Computed values

## NiPd11Tl4H3 (P4/mmm)
r2SCAN results
volumetric mass density: 12.69 g cm⁻³
energy above the convex hull of competing phases: 39 meV atom⁻¹
crystal binding energy relative to isolated atoms: 3.65 eV atom⁻¹
D(EF): 0.20 per eV per atom